Computed values

r2SCAN meta-GGA run on Na2HfF6 (P42/mnm) (remark: without LO-TO splitting) finished: highest zone-center phonon frequency = 595 cm-1
HSE06 hybrid DFT run on Sr3Ga2As4 (No. 15) finished: computed least direct gap = 1.46 eV
r2SCAN+rVV10 run on KCuCO3 (No. 11) finished: computed Kane energy of the transition across the least direct gap = 0.00 eV
r2SCAN meta-GGA run on Pd3Tl2Te2 (No. 166) finished: volume = 23.5 Å³/atom
HSE06 hybrid DFT run on RbNa(IO3)2 (No. 7) finished: computed least direct gap = 4.22 eV
r2SCAN meta-GGA run on KNbMoO6 (Pmn21) finished: net magnetic moment = 0.00 μB/atom
r2SCAN with independent particles and HSE06's gap, where absorption reaches 1 per μm run on BaMg2P2 (No. 164) (remark: by direct transitions alone, 0.71 eV above the indirect gap) finished: photon energy at which absorption reaches 1 per μm = 2.49 eV
r2SCAN meta-GGA run on CuScS2 (No. 11) finished: formation energy = -1.44 eV/atom
r2SCAN+rVV10 run on La3Sn (No. 221) finished: energy above competing phases = -19 meV/atom
r2SCAN+rVV10 run on BaAg2Te2 (Pnma) finished: density-of-states mass of the electrons = 0.66 mₑ, electron mass in the lightest direction = 0.21 mₑ, electron mass in the heaviest direction = 1.33 mₑ, electrons' distance to the next band at their edge = 0.33 eV, density-of-states mass of the holes = 0.73 mₑ, hole mass in the lightest direction = 0.22 mₑ
DFT (PBEsol) run on SrTl4 (No. 87) finished: formation energy = -0.23 eV/atom
r2SCAN meta-GGA run on ThCo3Ni2 (P6/mmm) finished: density = 10.39 g/cm³, energy above competing phases = 5 meV/atom, cohesive energy = 5.10 eV/atom, states at Fermi level = 0.79 per eV per atom